tetragonal In₄P₂AsSb in I4̄, No. 82 / r2SCAN / harmonic mean of the directional hole effective masses: 0.086 m₀
monoclinic K₂AlInSb₂ in P2/m, No. 10, SL with (m, n) = (2, 2) / r2SCAN / harmonic mean of the directional hole effective masses: 0.478 m₀
monoclinic BaSrMg₂O₈ in C2, No. 5, SL with (m, n) = (1, 1) / PBEsol / harmonic mean of the directional hole effective masses: 2.039 m₀
Be4IrAl in F-43m / LMBJ / harmonic mean of the directional hole effective masses: 0.277 m₀
Sr3CaCuAgSb2 in Pm, 2 + 2 superlattice / r2SCAN (remark: doubtful) / harmonic mean of the directional hole effective masses: 0.081 m₀
chalcopyrite magnesium silicon arsenide in I4̄2d, No. 122 / PBEsol / harmonic mean of the directional hole effective masses: 0.221 m₀
orthorhombic STO in Amm2, No. 38 / PBEsol (remark: doubtful) / harmonic mean of the directional hole effective masses: 1.121 m₀
monoclinic Sc₂AlGaN₄ in Pm, No. 6, SL with (m, n) = (1, 1) / r2SCAN / harmonic mean of the directional hole effective masses: 1.549 m₀ / G_VRH: 55.73 GPa / VRH Young's modulus: 150.0 GPa / frequency of the highest optical mode at Γ in the computed cell: 713.9 cm-1 / median photon energy hν for optical transitions: 6.734 eV / VRH Poisson's ratio: 0.346
triclinic Rb₂TeSeS₄ in P1, No. 1 / mTASK / harmonic mean of the directional hole effective masses: 1.413 m₀
monoclinic MgMnW₂O₈ in P2, No. 3, SL with (m, n) = (1, 1) / r²SCAN+rVV10 (remark: not the ground state; doubtful) / harmonic mean of the directional hole effective masses: 2.222 m₀
InS in Pnnm / PBEsol / harmonic mean of the directional hole effective masses: 0.326 m₀ / median photon energy hν for optical transitions: 3.750 eV
orthorhombic PNBr₂ in Cmc2₁, No. 36 / PBEsol+D3(BJ) / harmonic mean of the directional hole effective masses: 2.142 m₀